First-principles data

## MgNi2O4 [C2/m], Zn substituting for Ni (site 1 of 3), 1 in 8
r2SCAN results
remark: doubtful: the average over energy may be far from the value at the Fermi level itself, and can even change the other way
density of states N(E) averaged over approximately EF ± 0.4 eV: 0.162 states/eV per atom

## Au5Ni14Li [I4/m]
PBEsol results
lattice parameter a: 8.129 angstrom
unit-cell parameter c: 7.310 angstrom

## AgSbS2(100) surface [P4mm], 8.2 Å film
r2SCAN results
mean nearest-neighbour distance: 2.455 angstrom
distance between the top and bottom atomic planes of the slab: 5.439 angstrom
minimum atomic pair distance r_min: 2.364 angstrom

## WMoB [P4/mbm]
HSE06 results
remark: doubtful: it includes the strain energy of another functional's geometry
ΔEf: -0.3 eV atom⁻¹